* an extra Rh atom in organosilicate glass (SiCOH) with one methyl group to each Si, Fermi level at mid-gap: DD-PBE0 on r2SCAN geometries (remark: not checked against measurements; the glass is a bond-switching model; this method may prefer other sites) most stable charge state 1 e
* the gas-phase reaction SiCl4(AsH3) → SiCl4 + AsH3: PBE0-D3(BJ) (remark: not checked against measurements; a ligand is only loosely held) bond dissociation enthalpy at 298 K 4.3 kJ/mol, reaction entropy at 298 K and 1 bar 86 J/(mol K)
* [Ca(H₂O)₉]²⁺ + C₂H₆O₇P₂²⁻ = [Ca(C₂H₆O₇P₂)(H₂O)₅] + 4 H₂O (aqueous), ligand, in any protonation state: 1-hydroxyethane-1,1-diphosphonate: LC-ωPBE-D3(BJ)/SMD//B3LYP-D4 with no outer waters (remark: the same calculation in ωB97M-V/SMD missed its lab check; the method's mean absolute error on like measurements is 8.8 log units) log10 of the binding constant at 25 °C 17.3
* NiAl (CsCl-type) Σ7(321)[1̄11] STGB with Ni substituted for Al, 3.26 solute atoms per nm²: PBEsol + Landauer transport (remark: the same calculation in r2SCAN missed its lab check on pure metals' clean boundaries; may not be converged) specific resistance added to the clean boundary's 0.059 fΩ m², specific resistance 0.768 fΩ m², mean electron reflection probability 44.6 %, Landauer conductance per area 0.5812 ×10¹⁵ S/m²
* S-for-Al substitution at the Σ5 (310)[001] symmetric tilt grain boundary in RuAl of CsCl type, substituting for Al 2.0 Å from the boundary plane, one solute atom per 0.84 nm²: r²SCAN (remark: not checked against measurements) segregation energy from a substitutional site in bulk RuAl (negative if bound) -0.50 eV
* initially bare Si(100), with buckled dimers (p(2×2)), after adsorbing 1.7 F per nm², removal of one surface atom as SiF(g), 1.18 nm² cell: HSE06//r2SCAN+rVV10 (remark: not checked against measurements; an upper bound) removal energy (at the easiest site found, with any ligands taken from the surface) 5.69 eV
* vacancy-compensated Sc-doped Pca2₁ Hf₀.₇₅Zr₀.₂₅O₂, Sc on 6.25% of cation sites and vacancies on 1.56% of O sites, stress-free, one quasi-random Hf23Zr7Sc2O63 cell: r2SCAN+rVV10 density 9.101 g/cm³, effective polar phonon frequency 310 cm-1
* MeOH adsorbed on bare C54-TiSi2(001), coverage 0.64 per nm², intact: r2SCAN+rVV10 (remark: not checked against measurements; the thin slab distorts; the surface is metastable, as it has a lower form) adsorption energy (negative if bound) -1.18 eV
* free pair of neutral fluorine and magnesium atoms, lowest electronic state found: scalar-relativistic r2SCAN highest occupied orbital energy (0.4 Å apart) -4.93 eV, highest occupied orbital energy (0.45 Å apart) -4.23 eV, highest occupied orbital energy (0.5 Å apart) -3.90 eV, highest occupied orbital energy (0.6 Å apart) -3.40 eV, highest occupied orbital energy (0.7 Å apart) -3.04 eV, highest occupied orbital energy (0.8 Å apart) -2.67 eV
* EI fragmentation AgCl(NH₃) + e⁻ → [NH₃]⁺ + AgCl + 2e⁻ (gas phase): B2GP-PLYP-D3(BJ)//ωB97X-D3(BJ) (remark: not checked against measurements) thermochemical threshold energy at 0 K 11.35 eV
* hydroxylated (101) surface of α-cristobalite SiO₂, 4.9 OH nm⁻², all single silanols, reaction O-HfCl3* + Me2NNH2 → O-HfCl2(NHNMe2)* + HCl (co-reactant's ligand exchange; following O-H* + HfCl4 → O-HfCl3* + HCl; the grafted Hf is bonded to one O and one OH of the surface), 1.63 nm² cell: transition-state theory on r2SCAN+rVV10 (remark: this method missed its lab check on barriers; a barrierless path may exist; a lower path may exist; the products lie above the transition state; the saddle may be that of another motion) log10 of the rate of crossing the barrier in s⁻¹ (from the gas at 1 Torr, per free site, 200 °C) 3.2, log10 of the rate of crossing the barrier in s⁻¹ (from the gas at 1 Torr, per free site, 300 °C) 2.9, log10 of the rate of crossing the barrier in s⁻¹ (from the gas at 1 Torr, per free site, 400 °C) 2.7, log10 of the rate constant of crossing the barrier in s⁻¹ (from the adsorbed state, 100 °C) 1.7, log10 of the rate constant of crossing the barrier in s⁻¹ (from the adsorbed state, 200 °C) 4.3, log10 of the rate constant of crossing the barrier in s⁻¹ (from the adsorbed state, 300 °C) 6.1
* bare TiN(100), reaction benzaldehyde → C7H5O* + H* (by C-H scission, on the surface's metal atoms), 1.16 nm² cell: r2SCAN+rVV10 Bader charge of the reacting C atom at the transition state 0.63 e, Bader charge of the reacting H atom at the transition state -0.40 e
* SiH2(NEt2)2 adsorbed on amorphous HfO2 with 6.7 OH per nm², coverage 0.42 per nm², intact: HSE06-D3//r2SCAN+rVV10 (remark: not checked against measurements; one small patch, and a learned potential made the glass) adsorption energy (negative if bound) -1.59 eV
* cubic Y2O3 [Ia-3], interstitial O next to interstitial O, charge -2, atom: Y with 7 O at 2.16 to 2.48 Å, 2.2 Å from the defect: r2SCAN ΔSCF (remark: such values missed their lab check, which had only other elements) core-level Y 3d binding-energy shift (relative to the same site in the perfect crystal) -0.92 eV, core-level Y 3d binding-energy shift (relative to the mean over Y's sites in the perfect crystal) -0.95 eV, initial-state part of the Y 3d shift (relative to the same site in the perfect crystal) -0.91 eV, final-state (screening) part of the Y 3d shift (relative to the same site in the perfect crystal) -0.01 eV
* polar orthorhombic (Pca21) ZrO2 with La on 6.25% of the cation sites and compensating vacancies on 1.56% of the O sites, with the dopants filling adjacent cation planes in turn, normal to the polar phase's c axis, stress-free, Zr30La2O63 cell: HSE06 on r2SCAN+rVV10 geometries (remark: not checked against measurements) calculated band gap (counting any defect levels) 5.03 eV
* loss of CO from Ru(CO)₃(OH₂) to give Ru(CO)₂(OH₂) in the gas phase: PBE0-D3(BJ)//ωB97X-D3(BJ) (remark: not checked against measurements) bond dissociation energy at 0 K 1.70 eV
* Hf(HBr)(NH)Br adsorbed on Hf/N-terminated HfN(100): rev-vdW-DF2 (remark: the program warned about an electronic state) shortest bond from adsorbate Hf to surface N 2.09 Å, shortest bond from adsorbate Hf to surface Hf 3.05 Å, shortest bond from adsorbate Br to surface Hf 2.85 Å, shortest bond from adsorbate N to surface Hf 2.13 Å, longest Hf-Br bond length within the adsorbate 2.95 Å, Br-H bond length within the adsorbate 1.44 Å
* bare W(110), HfI4 adsorbed on a full inhibitor layer of acetylacetone (enol) (bound by Hacac → C5H7O2* + ½ H2; 2.7 per nm²), less one molecule per cell,, 1.48 nm² cell: transition-state theory on optB88-vdW//r2SCAN+rVV10 (remark: not checked against measurements; with estimated vibrations) Arrhenius activation energy of molecular desorption (250 °C) 2.97 eV, log10 of the rate constant of molecular desorption in s⁻¹ (150 °C) -16.5, log10 of the rate constant of molecular desorption in s⁻¹ (250 °C) -9.8, log10 of the rate constant of molecular desorption in s⁻¹ (350 °C) -5.2
* cubic zinc-blende Ga₀.₇₅Sc₀.₂₅N with 8.33% of the cations substituted by Al, stress-free, one quasi-random Ga32Sc12Al4N48 cell: GGA-PBEsol (remark: not checked against measurements) energy relative to the wurtzite phase 48.4 meV per formula unit
* amorphous 5:1:6 indium-gallium-zinc oxide, O atom (bonded to 1 Ga and 3 Zn; to 1 Ga and 2 Zn without the defect; 3.70 Å from the defect) at an O vacancy (charge +2; the missing O was bonded to 1 In and 3 Zn; nearest metals Zn at 1.8 Å, Zn at 2.4 Å, Zn at 2.5 Å, Zn at 2.9 Å and In at 3.2 Å): r²SCAN (remark: not checked against measurements; a learned potential made the glass; without the cell's charged background, about 0.2 eV higher per unit of positive charge; with the core hole its sign may differ) initial-state O 1s binding-energy shift (relative to its element's mean in the defect-free film) -0.02 eV, initial-state O 1s binding-energy shift (relative to the same atom without the defect) 0.19 eV
* amorphous Al2O3 with 7.2 OH per nm², reaction [C4H11O3Si]* + Mo(CO)6 → [C4H11O3Si]Mo(CO)5* + CO at a full inhibitor layer of butyltrihydroxysilane (bound by Si(nBu)(OH)3 + OH* → SiC4H11O3* + H2O; 3.6 per nm²), less one molecule per cell,, 1.11 nm² cell, gas at 10 Pa: transition-state theory on ωB97M-V//r2SCAN+rVV10 (remark: not checked against measurements; one patch of a glass that a learned potential made; the reference layer relaxed to a lower form; the slab has a lower form; with estimated vibrations) Arrhenius activation energy of the reaction from the adsorbed state (250 °C) 1.29 eV, log10 of the rate constant of the reaction from the adsorbed state in s⁻¹ (250 °C) 0.1, log10 of the reverse rate constant in s⁻¹ (250 °C) 7.2, log10 of the reaction probability per collision (250 °C) -9.6
* clean Rh(111), C atom (bonded to 2 H, C and S) of intact adsorbed BuSH, coverage 1.01 per nm²: RPBE ΔSCF on r2SCAN+rVV10 geometries (remark: not checked against measurements; at best metastable, as a reacted form is lower) core-level C 1s binding-energy shift (relative to C bonded to 2 H, C and S in gaseous BuSH, after adding the adsorbate-free surface's work function) -1.27 eV
* wurtzite-structure ZnO with 25% of its cation sites occupied by Ca, (0001) film at +1% biaxial strain, one quasi-random Zn36Ca12O48 cell: LDA (remark: not checked against measurements) static permittivity perpendicular to c (at fixed strain) 8.74, static permittivity along c (at fixed strain) 11.03
* hydroxylated w-ZnO(0001) with 5.6 bridging OH nm⁻², tetrakis(dimethylamido)hafnium adsorbed, 1.08 nm² cell: r2SCAN+rVV10 (remark: not checked against measurements; includes a rearrangement of the surface; the polar slab has an unscreened field) molecular adsorption energy (negative if bound) -3.54 eV
* Ga-Zn-O in the amorphous phase (Ga:Zn at. ratio 2:1), Ga atom (bonded to 4 O at 1.81 to 1.93 Å), defect-free, quenched sample 2: r2SCAN with semicore states (remark: such values missed their lab check; a learned potential made the glass) quadrupole coupling C_Q of ⁷¹Ga 24.2 MHz
* gaseous Cu(NH2)2⁺, singlet, rearranged, cation of: diamidocopper: ωB97X-D3(BJ) shortest Cu-N distance 1.966 Å
* In-Zn-O in the amorphous phase (In:Zn at. ratio 2:1), In atom (bonded to 6 O; 3.61 Å from the defect) at interstitial H (charge +1; as a hydroxyl; nearest metals In at 2.6 Å, Zn at 2.6 Å, In at 2.7 Å, In at 3.1 Å and In at 3.2 Å): r²SCAN (remark: such values missed their lab check, which had only other elements; a learned potential made the glass; includes a lasting rearrangement of the glass) quadrupole coupling C_Q of ¹¹⁵In 149 MHz, field-gradient asymmetry η 0.44
* β-phase Si₃N₄(0001) covered by 6.0 OH and 6.0 NH per nm², bis(ethylcyclopentadienyl)ruthenium adsorbed on a full inhibitor layer of bis(dimethylamino)dimethylsilane (bound by SiMe2(NMe2)2 + H* → SiC4H12N* + C2H7N; 2.0 per nm²), 1.50 nm² cell: r2SCAN+rVV10 (remark: the slab has a lower form) shortest distance from the molecule's Ru to an inhibitor's H 3.02 Å, height of the precursor's Ru above the undisturbed layer's top heavy atom 2.8 Å, net Bader charge of the adsorbed molecule 0.01 e
* amorphous 2:1:2 indium-gallium-zinc oxide, Zn atom (neighbours O at 1.88, 1.92, 2.02 and 2.08 Å; H at 1.74 Å; nearest metal Zn at 2.71 Å; 1.74 Å from the defect) at interstitial H (charge 0; as H on metal; nearest metals Zn at 1.7 Å, Zn at 2.0 Å, In at 3.1 Å, Ga at 3.1 Å and Zn at 3.3 Å): r²SCAN (remark: a learned potential made the glass; the structure isn't a minimum in HSE06; the isotropic part lacks core polarization; this form is never the stable one in HSE06) isotropic ⁶⁷Zn hyperfine coupling -53.1 MHz, principal ⁶⁷Zn hyperfine value (smallest in size) -41.1 MHz, principal ⁶⁷Zn hyperfine value (middle in size) -44.7 MHz, principal ⁶⁷Zn hyperfine value (largest in size) -73.4 MHz
* gas-phase dissociation Rh(PMe3) → Rh + PMe3: B2GP-PLYP-D3(BJ)//ωB97X-D3(BJ) (remark: not checked against measurements; a ground state's spin is unsure; an atom's spin-orbit lowering may be too small) bond dissociation energy at 0 K 2.43 eV
* the aqueous cleavage of the Si-O bond of Si(NH2)3-OSiH3 (a cluster model of silicon oxynitride) by HF, 3 further explicit waters, etchant at 1 mol/L, associative path: LC-ωPBE-D3(BJ)/SMD//B3LYP-D4 (remark: this method missed its lab check; the change with temperature is unreliable; probably overstates the barrier, as another protonated group would leave first) log10 of the Eyring rate per bond in s⁻¹ (80 °C, 1 mol/L of etchant) 2.2
* monolayer MoS₂ with 5.7 F per nm² adsorbed, removal of one surface atom as SF4(g), 1.40 nm² cell: rev-vdW-DF2//r2SCAN+rVV10 (remark: not checked against measurements; a rebuilt layer, which a real surface needn't reach; an upper bound; its electronic state is in doubt) removal energy (at the easiest site found, with any ligands taken from the surface) 2.04 eV